{"compound": "(101) surface of α-cristobalite SiO2 with a single-silanol density of 4.9 nm⁻²", "system": "Si atom (in C3H9Si; bonded to 3 C, and to O of the surface) of the adsorbed product of the step O-H* + SiMe3Cl → O-SiMe3* + HCl, adsorption density 0.61 nm⁻²", "method": "r2SCAN on r2SCAN+rVV10 geometries", "remark": "the product may have lower forms", "Bader charge on Si in the ground state [e]": 2.91, "q_Bader(Si) with the core hole (hole charge included) [e]": 2.19, "screening electrons gained by the adsorbate with the core hole (Bader count, which overstates charge transfer)": 0.19}
{"compound": "loss of one H atom from adsorbed HCOOH to the Rh(111) surface, leaving COOH* and H*, at a CO precoverage of 6.0 per nm²", "system": "surface cell area 1.01 nm²", "method": "optB88-vdW//rev-vdW-DF2", "remark": "the same calculation in rev-vdW-DF2 missed its lab check on clean surfaces' barriers; the clean surface's value is doubtful", "transition-state energy relative to that on the clean surface, both referenced to the gas phase [eV]": -0.17}
{"compound": "OH/H-terminated Ge(100)-(2×1) (one of each per dimer, all OH on the same side of the dimer row)", "system": "band of the Ge-O stretch of O bonded to Ge and Si (mixed with the Si-O stretch of O bonded to Ge and Si; one mode per cell) at the reacting site after the step O-H* + SiMe3(NMe2) → O-SiMe3* + HNMe2, cell area 1.3 nm²", "method": "rev-vdW-DF2", "remark": "the product may have lower forms", "harmonic frequency ω [cm⁻¹]": 482}
{"compound": "TiN(100) (clean surface)", "system": "reaction MoOCl4 → MoOCl3* + Cl* at a full inhibitor layer of butanethiol (bound by BuSH → C4H9S* + ½ H2; 5.6 per nm²), less one molecule per cell,, 1.78 nm² supercell", "method": "rev-vdW-DF2//r2SCAN+rVV10", "remark": "not checked against measurements; from a constrained structure, not a true saddle; the inhibitors move aside, over an unknown barrier; the reference layer relaxed to a lower form; the top may be a constrained point on the way into the layer", "transition-state level, with the zero of energy at the separated reactants [eV]": -0.81, "change in transition-state energy on inhibition, inhibited minus uninhibited, most favourable site on each surface [eV]": 3.65}
{"compound": "model of the native oxide film on cobalt, wurtzite CoO(0001) with bridging OH at a surface density of 5.7 nm⁻²", "system": "reaction O-H* + Ru(dmbd)(CO)3 → O-Ru(CO)3(dmbd·H)* (Ru(dmbd)(CO)3 = tricarbonyl(2,3-dimethylbutadiene)ruthenium), at a gas pressure of 10 Pa, in a 1.40 nm² simulation cell", "method": "transition-state theory on r2SCAN+rVV10", "remark": "this method missed its lab check on sticking probabilities; a lower path may exist; with estimated vibrations", "log₁₀ of the Arrhenius prefactor for the surface reaction starting from the adsorbed state, in s⁻¹, at 250 °C": 11.8, "log10 k_fwd (k_fwd in s⁻¹, adsorbed reactant) at 250 °C": -3.6}
{"compound": "Rh2MoO6", "space_group": "P42/mnm", "system": "r2SCAN structure", "method": "r2SCAN + SOC", "remark": "it has a gap, or nearly one, in some functional, so may be no metal", "ρ₀λ product along a (constant mean free path approximation) [×10⁻¹⁶ Ω m²]": 69.1, "ρ₀λ product along c (constant mean free path approximation) [×10⁻¹⁶ Ω m²]": 49.9, "product of bulk resistivity and electron mean free path ρ_0λ (constant λ, conductivity averaged over directions) [×10⁻¹⁶ Ω m²]": 61.2}
{"compound": "amorphous indium-gallium oxide (3:1 In:Ga)", "system": "O atom (neighbours In at 2.05 Å (which has 5 O), In at 2.11 Å (6 O), In at 2.15 Å (6 O)), quenched sample no. 1, free of defects, convolved with a 1 eV broadening function, energies calibrated on the observed peak of ZnO", "method": "r2SCAN with a full core hole", "remark": "not checked against measurements; a learned potential made the glass", "O K-edge absorption cross section at the 1st of 4 peaks [Mb]": 1.40, "O K-edge XANES peak height (absolute cross section, 2nd of 4 peaks) [Mb]": 0.58, "absolute height of the 3rd of 4 oxygen K-edge absorption peaks [Mb]": 0.54, "O K-edge NEXAFS peak height (absolute cross section, 4th of 4 peaks) [Mb]": 0.44}
{"compound": "V_O–Cl complex near the a-SiO2/a-InGaZnO4 interface", "system": "6.4 Å from interface 1 on the amorphous InGaZnO4 side", "method": "HISS", "remark": "one site in one model; a nearby site is lower; a lower state of another sort isn't counted; a lower structure may be missing; not checked against measurements", "DFT reaction energy of passivation against Cl2 molecules, E_F at mid-gap in amorphous InGaZnO4 (negative values exothermic) [eV]": -0.76, "ΔE_pass for HCl → passivated defect + 1/2 H2, E_F at midgap of a-InGaZnO4 (negative = exothermic) [eV]": 0.26}
{"compound": "unsupported 6-cation-layer (001) slab cleaved from ferroelectric o-Hf0.5Zr0.5O2 (Pca21)", "system": "adsorbed NH2⁻/H⁺ pairs at 1 per 26 Å² (anion on the positive face, cation on the negative), alternately stacked Hf and Zr planes, polar direction parallel to c", "method": "r2SCAN+rVV10", "remark": "not checked against measurements", "mean Bader charge of the cations in cation layer 1 from the face the polarization points toward [e]": 2.61, "mean Bader charge of the cations in cation layer 2 from the face the polarization points toward [e]": 2.67, "mean Bader charge of the cations in cation layer 3 from the face the polarization points toward [e]": 2.67, "mean Bader charge of the cations in cation layer 4 from the face the polarization points toward [e]": 2.67, "mean Bader charge of the cations in cation layer 5 from the face the polarization points toward [e]": 2.67, "mean Bader charge of the cations in cation layer 6 from the face the polarization points toward [e]": 2.62}
{"compound": "elementary step *CH3C(O)2CHC(CH3)O → *acac + *O over Co(0001)", "system": "acac: acetylacetonate", "method": "harmonic transition-state theory on rev-vdW-DF2", "remark": "this method missed its lab check on barriers", "log10 of the forward rate constant in s⁻¹ at 200 °C": 12.0, "log10 of the forward rate constant in s⁻¹ at 300 °C": 12.2, "log10 of the forward rate constant in s⁻¹ at 400 °C": 12.3, "base-10 logarithm of the per-site reverse rate constant in s⁻¹ at 300 °C and unit coverages": 4.5}
{"compound": "amorphous InGaZnO4", "system": "In atom (bonded to 6 O; 3.49 Å from the defect) at an O vacancy holding one H (charge +1; as H on metal; the missing O was bonded to 1 In, 1 Ga and 2 Zn; nearest metals Ga at 1.9 Å, In at 2.3 Å, Zn at 2.6 Å, Zn at 3.1 Å and In at 3.6 Å)", "method": "HSE06 on r2SCAN geometries", "remark": "such values missed their lab check, which had only other elements; a learned potential made the glass; includes a lasting rearrangement of the glass", "¹¹⁵In nuclear quadrupole coupling constant (C_Q) [MHz]": -185}
{"compound": "supported W_5 cluster on a single layer of MoSe2", "system": "unreacted adsorbed state", "method": "rev-vdW-DF2", "remark": "the same calculation in r2SCAN+rVV10 missed its lab check", "energy of the heaped or upright form less the flat-lying form [eV]": -2.36}
{"compound": "cyclo[CH2CH2CHCHCH] adsorbed on Si-terminated MnP-type RhSi(011) (axes b < a < c)", "method": "rev-vdW-DF2", "adsorbate net charge from Bader charge analysis [e]": -1.25, "adsorption-induced work function shift Δφ for a surface area of 1.58 nm² per adsorbate [eV]": -0.29, "highest harmonic wavenumber of the adsorbate [cm⁻¹]": 2996}
{"compound": "zinc-blende gallium monophosphide", "space_group": "F-43m", "system": "P-site O (O_P), μ_tot(q = +1) = 0 μB, μ_tot(q = 0) = 1 μB", "method": "DD-r2SCAN", "remark": "this level is far from its measurements; such values missed their lab check", "vertical photoluminescence energy for electron capture at charge +1 [eV]": 0.67, "Franck-Condon photoionization energy for electron release from charge 0 [eV]": 1.46, "vertical optical emission energy, defect to valence band, charge 0 before capture [eV]": 0.90, "vertical absorption energy for exciting a valence band electron to the defect at charge +1 [eV]": 1.68}
{"compound": "TiN(001)/m-HfO2(010)/TiN(001) stack with 3.7 extra O atoms per nm²", "system": "O atom (bonded to 1 Ti at 1.70 Å and 1 Mg at 1.96 Å with an angle of 127°; bonded to the added Mg; 2.0 Å into the monoclinic HfO2(010) from the electrode's outer plane) at Mg on Hf's site (3.2 Å into the monoclinic HfO2(010) from the electrode's outer plane) in a stack", "method": "r2SCAN ΔSCF", "remark": "atoms' shifts narrowly missed their lab check; one small model of the interface; the shift's zero is unsure by a few tenths of an eV", "O 1s BE shift (zero at the mean line of defect-free monoclinic HfO2(010), 3–5.5 Å from the metal) [eV]": -1.47}
{"compound": "amorphous Si3N4 with 4.3 NH2 and 4.3 NH per nm²", "system": "band of the N-H stretch of weakly hydrogen-bonded NH bonded to two Si (one mode per cell), 1.2 nm² cell", "method": "r2SCAN+rVV10", "remark": "such values missed their lab check in r2SCAN+rVV10; one small patch, and a learned potential made the glass", "harmonic frequency ω [cm⁻¹]": 3463, "harmonic frequency with H replaced by D [cm⁻¹]": 2534}
{"compound": "CoSi2", "space_group": "Fm-3m", "system": "fluorite-type structure, under a constant hydrostatic pressure of 4 GPa, in tension along [111], other stresses relaxed, stress and strain counted from the hydrostatic state", "method": "r²SCAN", "enthalpy change ΔH at a tensile strain of 1% [meV per atom]": 1.0, "enthalpy change ΔH at a tensile strain of 2.5% [meV per atom]": 6.0, "enthalpy change ΔH at a tensile strain of 5% [meV per atom]": 22.5, "enthalpy change ΔH at a tensile strain of 7.5% [meV per atom]": 46.1, "enthalpy change ΔH at a tensile strain of 8.8% [meV per atom]": 59.2}
{"compound": "SF6 adsorbed on Si(100)-(2×1), with one H on each dimer atom", "system": "coverage 0.85 per nm², intact", "method": "r2SCAN+rVV10", "remark": "at best metastable, as a reacted form is lower in r2SCAN+rVV10", "nearest nonbonded approach of adsorbate F to surface Si [angstrom]": 3.63, "maximum adsorption-induced S–F bond length change [angstrom]": 0.005}
{"compound": "V_O near the SiO2/4H-SiC(1-100) interface", "system": "1.2 Å from interface 2 in a-SiO2, coordinated by 2 Si", "method": "HSE06", "remark": "one site in one model; a metastable level; the defect moves or rebonds away from this site; this method missed its lab check; includes rebonding", "ε_vert(-1 → 0) − E_VBM of 4H-SiC [eV]": 0.44, "mass-weighted displacement ΔQ between charge states 0 and -1 [amu^½ Å]": 9.6}
{"compound": "formation of the MoCl3⁺/O⁻ ion pair in electron collisions with free MoOCl3 molecules", "method": "PBE0-D3(BJ)//ωB97X-D3(BJ)", "remark": "not checked against measurements", "thermochemical threshold at 0 K [eV]": 13.44}
{"compound": "amorphous Ta2O5 with 4.7 OH per nm²", "system": "reaction C2H5O* → C2H4 + O* + H* at a full inhibitor layer of ethanol (bound by EtOH + OH* → C2H5O* + H2O; 4.7 per nm²), 1.27 nm² cell", "method": "transition-state theory on ωB97M-V//r2SCAN+rVV10", "remark": "r2SCAN+rVV10 missed its lab check on layers' densities and losses; one patch of a glass that a learned potential made; the slab has a lower form", "forward Arrhenius activation energy at 250 °C [eV]": 2.19, "log10 of the first-order rate constant of the forward reaction in s⁻¹ at 250 °C": -8.4, "log10 of the back-reaction rate constant in s⁻¹ at 250 °C": 3.3, "−k_B d ln k_des/d(1/T) of the gaseous product at 250 °C [eV]": 0.26, "log10 k_des (k_des in s⁻¹) for the gaseous product at 250 °C": 12.3}
{"compound": "gaseous Cu(hfac)", "system": "name: (hexafluoroacetylacetonato)copper", "method": "B2GP-PLYP-D3(BJ)//ωB97X-D3(BJ)", "remark": "not checked against measurements; the double hybrid and the other functionals disagree", "vertical ionization potential [eV]": 10.08, "adiabatic ionization energy (AIE) [eV]": 9.60}
{"compound": "an adatom of S on free-standing monolayer 1T-PtS2", "method": "HSE06", "remark": "depends on the cell's size; a hybrid suits the metal reservoir poorly; not checked against measurements", "neutral formation energy referenced to α-S [eV]": 0.73, "ΔE_f, neutral charge state, Pt-rich conditions [eV]": 1.44, "ΔE_f, neutral charge state, S-rich conditions [eV]": 0.73}
{"compound": "oxidation of the Si–Ge bond in the SiGe cluster model SiH2(OH)-GeH3 by H2O2 in aqueous solution", "system": "3 more waters included explicitly, 1 mol dm⁻³ etchant, oxidation proceeds stepwise", "method": "PBE0-D3(BJ)/SMD//B3LYP-D4", "remark": "this method missed its lab check; the change with temperature is unreliable; ωB97M-V's barriers for Ge and SiGe are far above those from measured etch rates", "lg(k/s⁻¹) per bond from Eyring theory at 80 °C and c(etchant) = 1 mol/L": -0.6}